First-principles data

r2SCAN run on C1 N1 Ta2 (space group P4/mmm) finished: theoretical density = 14.76 g/cc, mean nearest-neighbor separation = 2.217 Å, lattice parameter a = 3.136 Å, lattice constant c = 4.438 Å, smallest separation between any tantalum atom and another atom = 2.217 Å
r2SCAN run on Au1 Ga1 Hg2 S1 Se3 (space group Cm) finished: theoretical density = 7.472 g/cc, mean nearest-neighbor separation = 2.443 Å, lattice parameter a = 8.664 Å, unit-cell parameter b = 8.293 Å, lattice constant c = 7.201 Å, lattice angle β of the conventional cell = 126.4 °